corundum (aluminum oxide), substitutional lanthanum on the aluminum site adjacent to interstitial oxygen (La_Al–O_i), charge +2, spin 1, about C1 symmetry, nucleus: O with 3 Al at 1.88 to 2.01 Å and 1 O at 2.10 Å, with the most spin | PBEsol on HSE06 geometries | isotropic ¹⁷O hyperfine coupling a: -17.2 MHz | axial ¹⁷O hyperfine coupling b (A∥ = a + 2b): -34.9 MHz | quadrupole coupling eQVzz/h of ¹⁷O: -6.36 MHz | net spin on the atom (in its Voronoi cell): 0.435 electrons
monoclinic zirconium dioxide, substitutional chlorine on the oxygen site adjacent to substitutional scandium on the zirconium site (Cl_O–Sc_Zr), charge +1, spin 1/2, on the O site with 3 Zr at a mean 2.09 Å, about C1 symmetry, nucleus: O with 3 Zr at 2.04 to 2.17 Å, 2.65 Å from the atom with the most spin | HSE06 (remark: this charge is never the stable one) | isotropic ¹⁷O hyperfine coupling a: -9.14 MHz | axial ¹⁷O hyperfine coupling b (A∥ = a + 2b): -8.45 MHz | quadrupole coupling eQVzz/h of ¹⁷O: -0.86 MHz | field-gradient asymmetry η: 0.53 | net spin on the atom (in its Voronoi cell): 0.048 electrons | net s spin on the atom (in its PAW sphere): 0.001 electrons
polar orthorhombic hafnia (space group Pca21, No. 29), substitutional carbon on the oxygen site adjacent to substitutional titanium on the hafnium site (C_O–Ti_Hf), charge -1, spin 1/2, on the O site with 3 Hf at a mean 2.10 Å, about C1 symmetry, nucleus: O with 3 Hf at 2.08 to 2.18 Å and 1 Ti at 2.38 Å, 2.79 Å from the atom with the most spin | r2SCAN on HSE06 geometries (remark: this charge is never the stable one; the electron may be partly the host's own; in a test radical the isotropic part was over 25% off the all-electron value) | isotropic ¹⁷O hyperfine coupling a: -21.1 MHz | axial ¹⁷O hyperfine coupling b (A∥ = a + 2b): -4.66 MHz
β-gallium(III) oxide (space group C2/m, No. 12), substitutional magnesium on the gallium site adjacent to substitutional nitrogen on the oxygen site (Mg_Ga–N_O), charge +3, spin 1/2, on the O site with 3 Ga at a mean 1.91 Å and the Ga site with 6 O at a mean 2.00 Å, about C1 symmetry, nucleus: O with 1 N at 1.34 Å and 2 Ga at 2.03 to 2.25 Å, 1.34 Å from the atom with the most spin | PBEsol on HSE06 geometries | isotropic ¹⁷O hyperfine coupling a: -7.02 MHz | axial ¹⁷O hyperfine coupling b (A∥ = a + 2b): -26.2 MHz | quadrupole coupling eQVzz/h of ¹⁷O: -10.7 MHz | net spin on the atom (in its Voronoi cell): 0.150 electrons
alpha-quartz silica (space group P3221, No. 154), substitutional sulfur on the oxygen site adjacent to substitutional tin on the silicon site (S_O–Sn_Si), charge +3, spin 1/2, about C1 symmetry, nucleus: O with 1 S at 1.55 Å and 1 Si at 1.75 Å, 1.55 Å from the atom with the most spin | DD-PBE0 on HSE06 geometries | isotropic ¹⁷O hyperfine coupling a: -24.4 MHz | axial ¹⁷O hyperfine coupling b (A∥ = a + 2b): -25.3 MHz | quadrupole coupling eQVzz/h of ¹⁷O: -8.46 MHz | net spin on the atom (in its Voronoi cell): 0.136 electrons
magnesium oxide (MgO) (space group Fm-3m, No. 225), substitutional iron on the magnesium site (Fe_Mg), charge -1, spin 3/2, about D2h symmetry, nucleus: O with 5 Mg at 2.00 to 2.08 Å and 1 Fe at 2.23 Å, 2.23 Å from the atom with the most spin, mean of 4 alike | r2SCAN on HSE06 geometries (remark: in a test radical the isotropic part was over 25% off the all-electron value) | isotropic ¹⁷O hyperfine coupling a: -12.6 MHz | axial ¹⁷O hyperfine coupling b (A∥ = a + 2b): -1.77 MHz
bixbyite yttria, substitutional germanium on the yttrium site adjacent to a missing oxygen atom (Ge_Y–v_O), charge -2, spin 1/2, on the Y site with 6 O at a mean 2.28 Å, about C1 symmetry, nucleus: O with 3 Y at 2.15 to 2.23 Å, 3.29 Å from the atom with the most spin | PBEsol on HSE06 geometries | isotropic ¹⁷O hyperfine coupling a: -14.7 MHz | axial ¹⁷O hyperfine coupling b (A∥ = a + 2b): -3.95 MHz | quadrupole coupling eQVzz/h of ¹⁷O: -0.74 MHz | net spin on the atom (in its Voronoi cell): 0.039 electrons
tetragonal rutile tin dioxide, substitutional carbon on the oxygen site (C_O), charge +3, spin 1/2, about C1 symmetry, nucleus: O with 1 C at 1.37 Å and 2 Sn at 2.12 to 2.17 Å, 1.37 Å from the atom with the most spin | r2SCAN on HSE06 geometries (remark: this charge is never the stable one; a lower, rearranged state exists; in a test radical the isotropic part was over 25% off the all-electron value) | isotropic ¹⁷O hyperfine coupling a: -29.2 MHz | axial ¹⁷O hyperfine coupling b (A∥ = a + 2b): -26.9 MHz
HfZrO4 (space group Pc), Ga on Hf's site next to N on O's site, polar orthorhombic phase, Hf and Zr in alternate (001) planes, charge +3, spin 1/2, on the O site with 1 Hf and 2 Zr at a mean 2.11 Å, about C1 symmetry, nucleus: O with 1 N at 1.30 Å, 1 Zr at 2.20 Å and 1 Hf at 2.42 Å, 1.3 Å from the atom with the most spin | HSE06 | isotropic ¹⁷O hyperfine coupling a: -29.3 MHz | axial ¹⁷O hyperfine coupling b (A∥ = a + 2b): -46.8 MHz | quadrupole coupling eQVzz/h of ¹⁷O: -11.4 MHz | field-gradient asymmetry η: 0.50 | net spin on the atom (in its Voronoi cell): 0.258 electrons | net s spin on the atom (in its PAW sphere): 0.005 electrons
wurtzite ZnO (space group P63mc), Os on Zn's site, charge +3, spin 1/2, about Cs symmetry, nucleus: O with 1 Os at 2.02 Å and 3 Zn at 2.06 to 2.08 Å, 2.02 Å from the atom with the most spin | r2SCAN on HSE06 geometries (remark: in a test radical the isotropic part was over 25% off the all-electron value) | isotropic ¹⁷O hyperfine coupling a: -9.22 MHz | axial ¹⁷O hyperfine coupling b (A∥ = a + 2b): -9.59 MHz
α-quartz germania, substitutional hafnium on the germanium site (Hf_Ge), charge +1, spin 1/2, about C1 symmetry, nucleus: O with 2 Ge at 1.71 to 1.75 Å, 2.83 Å from the atom with the most spin | PBEsol on HSE06 geometries | isotropic ¹⁷O hyperfine coupling a: 0.24 MHz | axial ¹⁷O hyperfine coupling b (A∥ = a + 2b): -6.73 MHz | quadrupole coupling eQVzz/h of ¹⁷O: -7.68 MHz | net spin on the atom (in its Voronoi cell): 0.041 electrons
hafnon (hafnium silicate), substitutional fluorine on the oxygen site adjacent to substitutional phosphorus on the silicon site (F_O–P_Si), charge +1, spin 1/2, about Cs symmetry, nucleus: O with 1 Si at 1.65 Å and 2 Hf at 2.16 to 2.24 Å, 2.57 Å from the atom with the most spin | HSE06 (remark: this charge is never the stable one) | isotropic ¹⁷O hyperfine coupling a: -35.4 MHz | axial ¹⁷O hyperfine coupling b (A∥ = a + 2b): -10.2 MHz | quadrupole coupling eQVzz/h of ¹⁷O: 3.18 MHz | field-gradient asymmetry η: 0.86 | net spin on the atom (in its Voronoi cell): 0.067 electrons | net s spin on the atom (in its PAW sphere): 0.004 electrons